| Crystal | Symmetry | Case | Theory | Result |
|---|---|---|---|---|
| 10^18 cm⁻³ Na-doped CuGaSe₂ from growth at 575 °C, Cu share 1 and anion share 1 | - | - | HSE (33% exact exchange) | thermal ionisation energy of the acceptor 0.0408 eV |
| PoOI₂(001) surface | P2₁/m | - | r²SCAN+rVV10 | IP 6.28 eV |
| Ba₂ScO₃I(100) surface | P4/nmm | atoms: as cut | r²SCAN+rVV10 | semi-local DFT ionization potential (IP) 4.53 eV; semilocal EA 0.96 eV |
| Sn in Al28Ga19B1N48 at −2% strain | - | - | r²SCAN (Freysoldt) | depth of the thermodynamic transition level ε(+/−) -0.0844 eV; U parameter of the defect centre 0.264 eV; vertical (optical) ionisation energy 1.21 eV |